germanium ditelluride (I-42d, No. 122) (temperature: 300) was studied in Boltzmann equation in PET-MAD, on a structure that the potential relaxed and DFT didn't, where its mean lattice thermal conductivity at 300 K by the Boltzmann equation in a learned potential equals 0.17 W/(m K), its lattice thermal conductivity in its best direction at 300 K by the Boltzmann equation in a learned potential equals 0.20 W/(m K), its lattice thermal conductivity in its worst direction at 300 K by the Boltzmann equation in a learned potential equals 0.16 W/(m K), its ratio of the best direction's lattice thermal conductivity to the worst's at 300 K by the Boltzmann equation in a learned potential equals 1.26, its mean lattice thermal conductivity with one isotope of each element at 300 K by the Boltzmann equation in a learned potential equals 0.17 W/(m K) and its mean width of the phonons, as a share of their frequency, at 300 K by the Boltzmann equation in a learned potential equals 4.04 %.
Within Boltzmann equation in PET-MAD, on a structure that the potential relaxed and DFT didn't, Y4Cu2O7 (C2/m) (temperature: 300) is found to have a mean lattice thermal conductivity at 300 K by the Boltzmann equation in a learned potential of 6.65 W/(m K), a lattice thermal conductivity in its best direction at 300 K by the Boltzmann equation in a learned potential of 6.83 W/(m K), a lattice thermal conductivity in its worst direction at 300 K by the Boltzmann equation in a learned potential of 6.48 W/(m K), a ratio of the best direction's lattice thermal conductivity to the worst's at 300 K by the Boltzmann equation in a learned potential of 1.05, a mean lattice thermal conductivity with one isotope of each element at 300 K by the Boltzmann equation in a learned potential of 6.70 W/(m K) and a mean width of the phonons, as a share of their frequency, at 300 K by the Boltzmann equation in a learned potential of 1.93 %.
Within Boltzmann equation in PET-OMat, on a structure that the potential relaxed and DFT didn't, Sr2PrAs2Br (P-3m1, No. 164) (temperature: 300) is found to have a mean lattice thermal conductivity at 300 K by the Boltzmann equation in a learned potential of 1.34 W/(m K), a lattice thermal conductivity in its best direction at 300 K by the Boltzmann equation in a learned potential of 1.74 W/(m K), a lattice thermal conductivity in its worst direction at 300 K by the Boltzmann equation in a learned potential of 0.55 W/(m K), a ratio of the best direction's lattice thermal conductivity to the worst's at 300 K by the Boltzmann equation in a learned potential of 3.15, a mean lattice thermal conductivity with one isotope of each element at 300 K by the Boltzmann equation in a learned potential of 1.34 W/(m K) and a mean width of the phonons, as a share of their frequency, at 300 K by the Boltzmann equation in a learned potential of 2.71 %.
Within Boltzmann equation in PET-MAD, on a structure that the potential relaxed and DFT didn't, Rb2Si2O5 (I41/a) (temperature: 300) is found to have a mean lattice thermal conductivity at 300 K by the Boltzmann equation in a learned potential of 0.90 W/(m K), a lattice thermal conductivity in its best direction at 300 K by the Boltzmann equation in a learned potential of 0.98 W/(m K), a lattice thermal conductivity in its worst direction at 300 K by the Boltzmann equation in a learned potential of 0.72 W/(m K), a ratio of the best direction's lattice thermal conductivity to the worst's at 300 K by the Boltzmann equation in a learned potential of 1.36, a mean lattice thermal conductivity with one isotope of each element at 300 K by the Boltzmann equation in a learned potential of 0.92 W/(m K) and a mean width of the phonons, as a share of their frequency, at 300 K by the Boltzmann equation in a learned potential of 2.68 %.